Calculated properties

crystal, space group, case, theory, remark, result, experimental value
K2UO4, I4/mmm, "neutral U vacancy, 35-atom cell", PBEsol+SOC, "doubtful: the moment doesn't fit the electron count, so bands are partly filled on this k-mesh", "net spin moment of the cell 2.424 μB; largest spin moment on one atom 0.797 μB; largest orbital moment on one atom, in size 0.006 μB", -
CoPS, Pca21, "Pt substituting for Co, 1 in 8", r²SCAN, -, lattice constant a 5.454 Å; lattice constant b 5.477 Å; lattice constant c 5.445 Å; mean distance from the doped site to its 6 nearest neighbours 2.385 Å; change in volume per atom 3.012 %, -
Ir2Cu3, R-3m, "(10-11)-oriented surface, 6.9 Å thick layer", r²SCAN, -, surface energy 2.31 J/m², -
TiNb2TaC4, P4/mmm, "neutral carbon-site vacancy (V_{C}) (next to 4 Nb and 2 Ta), 32-atom supercell, elemental reference states", r²SCAN, doubtful, formation energy 0.37 eV, -
GaAl3P2As2, Amm2, -, GFN1-xTB (tight binding), -, volume 21.8 Å³ per atom, -
MgIn2GeO6, R3, "neutral oxygen-site vacancy (V_{O}) (site 1 of 2), 40-atom supercell, elemental reference states", r²SCAN, -, formation energy 4.79 eV, -
CsMnInCl6, P312, "(11-20) surface, 6.5 Å film", vdW-DF2, -, electron affinity 4.69 eV, -
Pt2Au, -, "(0001) thin film, parent-cubic {111} orientation, thickness of about 14 Å, with replacement of the outermost platinum by palladium", GGA-PBEsol, -, density of states within about 0.2 eV of the Fermi level 1.048 states/eV per atom, -
Rb6Li2Ag4BiSb3, Cm, -, HSE, doubtful: the cell and its end members may not have kept one structure, energy of mixing from Rb3LiAg2Bi2 and Rb3LiAg2Sb2 in the Pm structure 0.282 meV/atom, -
zinc silicate-II, -, "substitutional hydrogen impurity at the oxygen site (H_{O}), 1 of 16 replaced", LDA, -, net spin moment of the cell 0.963 μB; largest spin moment on one atom 0.149 μB, -
UCu2Ge2, I4/mmm, "(100) surface, 7.9 Å film", GGA-PBEsol, -, surface energy 1.82 J/m², -
Mg3Cd2Zn3O8, Pm, "substitutional lithium impurity at the zinc site (Li_{Zn}) (site 3 of 3), 1 of 6 replaced", r²SCAN, -, substitution energy 1.39 eV, -
MgNi2P2, I4/mmm, -, GGA-PBEsol, -, volume 13.0 Å³ per atom, -
CuAu-ordered copper indium sulfide, -, "substitutional germanium impurity at the copper site (Ge_{Cu}), 1 of 8 replaced", r²SCAN, -, calculated widest gap near the Fermi level 0.545 eV; calculated gap between filled and empty levels 0.000 eV, "undoped CuInS2 (chalcopyrite): band gap = 1.5 eV (direct, rounded value)"
Ag3GaAl2, Pmmn, "(010)-oriented surface, 4.4 Å thick layer", HSE, -, calculated band gap 0.00 eV, -
Yb2RuH6, Fm-3m, "neutral ytterbium-site vacancy (V_{Yb}), simulation box of 36 atoms", PBEsol+SOC, 4f levels left out; 4f moments left out, "net spin moment of the cell 1.971 μB; largest spin moment on one atom 0.391 μB; largest orbital moment on one atom, in size 0.061 μB", -
Ga2AlN3, P31m, "substitutional silicon impurity at the gallium site (Si_{Ga}) (site 1 of 2), 1 of 12 replaced", r²SCAN, -, lattice constant a 5.465 Å; lattice constant c 5.129 Å; mean distance from the doped site to its 4 nearest neighbours 1.779 Å; change in volume per atom 0.037 %, -
C15 EuPt2, -, "substitutional iron impurity at the platinum site (Fe_{Pt}), 1 of 16 replaced", GGA-PBEsol, doubtful, density of states within about 0.4 eV of the Fermi level 2.768 states/eV per atom, -
hexagonal Pd2Ge, P-62m, -, LDA, -, volume 14.4 Å³ per atom, -
Sc2Sb, -, "(101) thin film, roughly 7 angstroms thick", v2-sregTM, -, work function 2.67 eV, -
Au2InSn, R3m, "(11-20) surface, 7.9 Å film", HSE, doubtful: it includes the strain energy of another functional's geometry, surface energy 0.44 J/m², -
CdI2-type silicon disulfide, -, "substitutional selenium impurity at the sulfur site (Se_{S}), with 5.56% selenium", M11, -, calculated widest gap near the Fermi level 6.384 eV; calculated gap between filled and empty levels 6.384 eV, -
CdSn4Te5, I4/m, "(100)-oriented surface, 9.8 Å thick layer", HSE, -, electron affinity 3.86 eV, -
Ti4Ta4W3, C2/m, "(110)-oriented surface, 4.5 Å thick layer", GAM, -, work function 4.18 eV, -
Ta2CN, P-3m1, "F substituting for N, 1 in 8", PET-MAD-S 1.6 (machine-learned potential), -, substitution energy -0.18 eV, -
BaSrAl4Ge4, Cmmm, -, r²SCAN, doubtful: it relaxed to a cell whose proportions differ from the given one's by over 8%, density of states within about 0.4 eV of the Fermi level 0.174 states/eV per atom, -
GaAlAsSb, Pmc21, "(010)-oriented surface, 14.4 Å thick layer", r²SCAN, -, surface energy 0.52 J/m², -
La3PAs2, Immm, "(001)-oriented surface, 12.9 Å thick layer", HSEsol, doubtful: this k-mesh is coarse for a metal, ionization potential 3.66 eV, -
RhCo5Pt2, I4/mmm, "neutral rhodium-on-cobalt antisite (Rh_{Co}) (next to 8 Co and 4 Pt), 32-atom supercell, elemental reference states", r2SCAN+rVV10, doubtful: it includes the strain energy of another functional's geometry, formation energy 0.02 eV, -
PtSbSe, P213, "In substituting for Sb, 1 in 16", r²SCAN, -, density of states within about 0.4 eV of the Fermi level 0.392 states/eV per atom, -
HfZr2S6, P-3m1, "(11-20)-oriented surface, 9.4 Å thick layer", HSE, -, calculated smallest direct gap 1.290 eV, -
Pt5Pd, P4/mmm, "(110)-oriented surface, 3.9 Å thick layer", LDA, doubtful: it includes the strain energy of another functional's geometry, surface energy 2.63 J/m², -